r²SCAN on HSE06 geometries gives Al on Sn's site next to Sb on Sn's site in rutile SnO2 [P42/mnm] (charge +1, spin 1/2, about C1 symmetry, nucleus: Sb with 6 O at 1.99 to 2.02 Å, part of the defect, 4.14 Å from the atom with the most spin) an electric quadrupole coupling eQV_zz/h of the antimony-121 nucleus of -55.6 MHz and a ∫(ρ↑ − ρ↓) dV over the atom's Voronoi cell of 0.000 electrons.